Simulation summary

| formula | space group | system | theory | remark | result |
|---|---|---|---|---|---|
| aminated monoclinic HfO2(001), with 3.8 bridging NH2 and 3.8 bridging OH per nm² | - | O atom (bonded to N and 2 Hf of the surface) of reacted atomic O (turned into H2NO (with NH2 from the slab, on Hf)), coverage 0.95 per nm² | PBEsol ΔSCF on r2SCAN+rVV10 geometries | its lab check passed, but had no case like this; the surface is metastable, as it has a lower form; other products may be lower | O 1s BE (vs. E_vac of the adsorbate-free surface, one-point calibration to experiment) 536.45 eV; O 1s chemical shift referenced to the substrate's own O 1s line 1.64 eV |
| a free-standing (101) film of 6 cation layers cut from tetragonal (P42/nmc) ZrO2 | - | indexed on a 3.6 × 3.6 × 5.2 Å cell, bare, doped with 1 Ba for Zr and 1 O vacancy per 45 Å² cell, dopants in the middle layers | r2SCAN on r2SCAN+rVV10 geometries | not checked against measurements; includes the doped film's leaving its phase | Ba solution energy with rock-salt BaO as the Ba source and monoclinic ZrO2 as the sink 0.579 eV per Ba; absolute difference in vacuum-level step between the doped and undoped films 0.45 eV |
| α-Al2O3 | R-3c | Zr atom occupying an Al lattice site, net spin moment: 1 μB for charge 0, 2 μB for charge -1 | DD-r2SCAN | such values missed their lab check | emission bandwidth at 0 K for hole capture by a center of charge -1 0.71 eV |
| rutile SnO2(110) fluorinated to a coverage of 9.3 F atoms/nm² | - | reaction Sn* + 4 F* + 2 Htfac(g) → Sn vacancy + SnF2(tfac)2(g) + 2 HF(g) (tfac = trifluoroacetylacetonate) at a top Sn atom (originally bonded to 5 O and 1 F), lateral cell area of 1.29 nm² | rev-vdW-DF2//r2SCAN+rVV10 | r2SCAN+rVV10 missed its lab check on which materials etch; sensitive to the slab's thickness | overall ΔE per removed atom 4.07 eV |
| otherwise clean InAs(001)-β2(2×4) | - | reaction H* → H(g) (desorption of a radical) at a surface As atom, a neighbouring As bears nothing, the dimer is a top one, 2.96 nm² cell | HSE06-D3(BJ)//r2SCAN+rVV10 | not checked against measurements | desorption energy 1.90 eV |
| α-cristobalite SiO2(101) surface with 4.9 single silanol groups per nm² | - | band of the O-H stretch of hydrogen-bonded OH bonded to Ge (mixed with the O-H stretch of hydrogen-bonded OH bonded to Si; the lower in wavenumber of 2 such; one mode per cell) at the reacting site before the step Ge-O-H* + HfCl4 → Ge-O-HfCl3* + HCl (earlier: GeCl4 binds at O-H and loses Cl as HCl, then H2O replaces the grafted group's Cl with OH, releasing HCl (three times)), lateral cell size 1.6 nm² | rev-vdW-DF2 | not checked against measurements | infrared intensity I_⊥ (per cell, field perpendicular to the surface plane) 15 km/mol |
| H2O2/NH3(aq) oxidation of SiH3-H (Si-H bond) | - | 3 additional explicit waters, 1 M preassociated etchant, alternative (not the lowest) path, one-step oxidation | ωB97M-V/C-PCM//B3LYP-D4 | this method missed its lab check | ΔG‡ at 25 °C (maximum rise in G from the reactants or any prior minimum) 122.9 kJ mol⁻¹ |
| ordered Hf0.5Zr0.5O2 | Cmmm | La atom occupying a Zr lattice site | r2SCAN with HSE06 band edges | the carriers may be the host's own; a charge may not be stable; this method missed its lab check | q_max (stable charge states) 1 e |
| bare Cu(110) | - | ordered monolayer of the carboxylic acid C7H6O2 (R-COOH → RCOO* + ½ H2, R = phenyl), 3.19 molecules per nm², 2 per cell | BEEF-vdW on rev-vdW-DF2 geometries | not checked against measurements; a thicker slab binds a little more weakly | reaction energy per molecule relative to the uncoated surface and gas-phase molecules (negative = favorable) -0.78 eV |
| Si(111), each top Si atom capped by one F, after adsorption of 5.2 F nm⁻² | - | reaction HF(g) → F(surface) + 1/2 H2(g), lateral cell area of 1.15 nm² | rev-vdW-DF2//r2SCAN+rVV10 | r2SCAN+rVV10 missed its lab check on metals; a rebuilt layer, which a real surface needn't reach | average reaction energy from zero to this coverage -1.00 eV |
| gas-phase ion-pair formation e⁻ + Ru(NMe2) → Ru⁻ + NMe2⁺ (rearranged) + e⁻ | - | - | ωB97M-V//ωB97X-D3(BJ) | not checked against measurements; an atom's spin-orbit lowering may be too small | thermochemical reaction threshold ΔE(0 K) 7.14 eV |
| amorphous In-Ga-Zn oxide (In:Ga:Zn = 3:1:1) | - | In atom (with a share of the trapped electrons; neighbours O at 2.14, 2.15, 2.18 and 2.32 Å; nearest metal Ga at 2.59 Å; 2.27 Å from the defect) at an O vacancy holding one H (charge -1; as H on metal; the missing O was bonded to 2 In, 1 Ga and 1 Zn; nearest metals Zn at 2.0 Å, Ga at 2.1 Å, In at 2.3 Å, In at 2.5 Å and In at 3.2 Å) | r²SCAN | a learned potential made the glass; it may ionize in a larger cell; metals trap two of the electrons, and in HSE06 such forms are almost never as stable as charge +1 | defect-induced increase in the s-electron population of the atom's sphere 0.15 |
| amorphous oxide with a metal composition of In:Ga:Zn = 2:3:1 | - | O atom (bonded to 3 Ga; 1.86 Å from the defect) at an O vacancy holding two H (charge +2; as one H on metal and a hydroxyl; the missing O was bonded to 1 In and 2 Ga; nearest metals Ga at 1.9 Å, In at 1.9 Å, Ga at 3.1 Å, Ga at 3.2 Å and Ga at 3.6 Å) | r²SCAN | such values missed their lab check; a learned potential made the glass; includes a lasting rearrangement of the glass; the sign means little, as η is near 1 | ¹⁷O NMR quadrupolar coupling parameter C_Q 2.78 MHz; electric field gradient asymmetry parameter 0.95 |
| 4H-SiC | - | pair made of a vanadium atom occupying a Si lattice site and a Mg atom occupying a Si lattice site, 4H polytype, charge +1, spin 1, on the hexagonal site of Si and the quasi-cubic site of Si, about Cs symmetry, nucleus: C with 4 Si at 1.88 to 1.90 Å, 2.9 Å from the atom with the most spin, mean of 2 alike | HSE | - | carbon-13 contact hyperfine coupling 5.08 MHz; b(¹³C) (where A∥ = a + 2b) 3.08 MHz; net spin within the atom's Voronoi cell 0.055 electrons; s-projected spin magnetization within the atom's PAW sphere 0.003 electrons; net p-electron spin within the atom's projector augmented-wave sphere 0.034 electrons |
| shorted thin-film capacitor of wurtzite-structured ZnO(0001) with Ti-terminated TiC(111) as top and bottom electrodes | - | 8 cation planes thick, rock-salt TiC strained to fit the film, single domain, at the interface that the polarization points away from | r2SCAN+rVV10 | not checked against measurements; the electrode is strained by up to 5.7%; an interface reacted | interlayer spacing between the last cation layer of the film and the first electrode layer 2.68 Å; out-of-plane buckling of the electrode's atomic layer adjacent to the film 0.00 Å; σ_Bader (electrode half next to the interface) 5.23 e/nm²; average atoms-in-molecules (AIM) charge q(O) of the film's outermost oxygen -1.31 e; signed distance from the film's outermost cation plane to its outermost oxygen atom (outward positive) 0.73 Å |
| amorphous indium zinc oxide with an atomic In:Zn ratio of 1:5 | - | Zn atom (bonded to 4 O; 3.24 Å from the defect) at an O vacancy holding one H (charge +1; as H on metal; the missing O was bonded to 2 In and 2 Zn; nearest metals Zn at 1.9 Å, In at 2.2 Å, In at 2.4 Å, Zn at 2.7 Å and Zn at 3.6 Å) | r²SCAN | such values missed their lab check; a learned potential made the glass | ⁶⁷Zn quadrupole coupling C_Q (eQV_zz/h) -18.4 MHz; electric field gradient asymmetry parameter 0.36 |
| reaction HCl* → Cl* + H* on Si-terminated IrSi(011) (axes b < a < c) precovered with 8.9 Cl per nm² | - | simulation cell of 1.57 nm² in the surface plane | RPBE//rev-vdW-DF2 | - | activation energy (E_a) relative to the adsorbed reactant state 0.88 eV; E_a,rev (from separately adsorbed products) 0.85 eV; coverage-induced shift of the transition-state energy from its clean-surface value, both relative to the gas phase 0.71 eV |
| CH3N(CH2)CHC(CH2)O adsorbed on the NiSi (010) facet terminated by nickel and silicon (b axis shortest, c axis longest) | - | - | RPBE//rev-vdW-DF2 | the same calculation in rev-vdW-DF2 missed its lab check | ΔE_f [CH4(g)/H2O(g)/NH3(g)/H2(g) reference] 5.94 eV |
| Zn-doped SiGe (F-43m, 7.3×10²⁰ cm⁻³, 3.12% of Si sites substituted) | - | periodically doped ordered alloy, neutral impurities, r2SCAN cell parameters from before doping, excluding SOC | TASK on r2SCAN geometries | not checked against measurements | rigid-band E_V − E_F of the undoped host at the same hole density 0.501 eV; N(E_F) of the undoped host with rigid bands at the same hole concentration 5e+21 per eV per cm³ |
| aqueous [Sb(C2H3O2)2(OH)(H2O)] | - | seesaw, singlet, ligand bound by 2 carboxyl O; ligand, in any protonation state: acetate | ωB97M-V/SMD//B3LYP-D4 with no outer waters | - | Sb IAO atomic charge 1.65 e; mean intrinsic atomic orbital charge per acetate ligand -0.59 e; IAO charge on the hydroxide ligand -0.52 e; q_IAO(H2O ligand) 0.06 e; net atomic charge of the most positive H from IAO population analysis 0.421 e |
| amorphous oxide with a metal composition of In:Ga:Zn = 2:1:3 | - | O atom (bonded to 1 In, 1 Ga and 2 Zn; 3.19 Å from the defect) at an O vacancy holding one H (charge +1; as H on metal; the missing O was bonded to 3 In and 1 Zn; nearest metals In at 2.0 Å, Zn at 2.3 Å, In at 2.4 Å, In at 2.5 Å and Zn at 2.8 Å) | LAK on r2SCAN geometries | such values missed their lab check; a learned potential made the glass; the sign means little, as η is near 1 | ¹⁷O NMR quadrupolar coupling parameter C_Q 2.77 MHz |
| CHF3(ads) on freestanding ML-WS2 | - | 0.72 intact molecules per nm² | r2SCAN+rVV10 | - | d_min(H_ads···S_surf), nonbonded 3.09 Å; largest Δd(C-F) on adsorption -0.002 Å; largest Δd(C-H) on adsorption 0.001 Å |
| additional rhodium atom in the amorphous Zr2Al2O7 matrix | - | E_F at midgap | DD-PBE0 on r2SCAN geometries | not checked against measurements; a learned potential made the glass | charge state with the lowest formation energy 1 e |
| gas-phase ligand-exchange reaction MoI4 + BCl3 → MoClI3 + BCl2I | - | - | r2SCAN-D4//ωB97X-D3(BJ) | not checked against measurements | ΔH_rxn at 298 K 34.6 kJ mol⁻¹ |